Calculated properties

a free-standing (100) film of 6 cation layers cut from polar orthorhombic (Pca21) Hf0.5Zr0.5O2, polar axis c, Hf and Zr in alternate planes, with 1 NH3 taken up on each face per 26 Å² cell
functional: r²SCAN on r²SCAN+rVV10 geometries
remark: not checked against measurements
surface energy (mean of both faces, relative to the crystal and free NH3 at 0 K): 0.89 J/m2
energy relative to the bulk monoclinic (P21/c) phase and free NH3 at 0 K: 290.9 meV per cation
energy of the crystal that it was cut from relative to the bulk monoclinic (P21/c) phase: 54.6 meV per cation
energy change from the bare film (per NH3 taken up, negative if favorable): -1.132 eV

free-standing (111) slab of monoclinic (P21/c) HfO2 with 5 cation layers, with 1 HF taken up on each face per 49 Å² cell
functional: one-shot HSE06 on r²SCAN+rVV10 orbitals and geometries
remark: not checked against measurements
surface energy (mean of both faces, relative to the crystal and free HF at 0 K): 0.65 J/m2
energy relative to the bulk monoclinic (P21/c) phase and free HF at 0 K: 197.5 meV per cation
energy change from the bare film (per HF taken up, negative if favorable): -2.122 eV

free-standing (001) slab of monoclinic (P21/c) ZrO2 with 6 cation layers, at +3% biaxial strain, bare
functional: r²SCAN+rVV10
remark: not checked against measurements
surface energy (mean of both faces, relative to the equally strained crystal): 1.85 J/m2
energy relative to the bulk monoclinic (P21/c) phase without strain: 625.1 meV per cation
energy of the equally strained crystal that it was cut from relative to the bulk monoclinic (P21/c) phase without strain: 77.6 meV per cation
magnitude of the difference between its faces' vacuum levels: 0.00 eV